Simulation summary

Crystal  System  Functional  Remark  Iridium 4f7/2 electron binding energy below the Fermi level after calibration against a single experimental peak [eV]  ΔEB(Ir 4f7/2) relative to the substrate line [eV]
adsorbate-free Ir (111) facet  surface Ir atom (bonded to 9 Ir, and to Ta of the adsorbate; level with the adsorbate-free surface's top heavy atom) beside intact adsorbed TaCl5, surface coverage 0.98 nm⁻²  RPBE ΔSCF on r2SCAN+rVV10 geometries  its lab check passed, but had no case like this  60.47  -0.34